Formula; System; Theory; Remark; Initial-state O 1s core-level binding energy shift relative to the O average in the defect-free film [eV]; Initial-state ΔBE(O 1s) vs. the same atom without the defect [eV]
amorphous InGaZnO4 of low density (4.75 g/cm³); "O atom (bonded to 2 In and 1 Ga; 3.41 Å from the defect) at an O vacancy holding one H (charge +1; as H on metal; the missing O was bonded to 3 In; nearest metals In at 2.0 Å, In at 2.2 Å, In at 2.3 Å, Ga at 3.2 Å and Zn at 3.6 Å)"; r2SCAN; "not checked against measurements; a learned potential made the glass; without the cell's charged background, about 0.2 eV higher per unit of positive charge; with the core hole its sign may differ"; 0.19; 0.11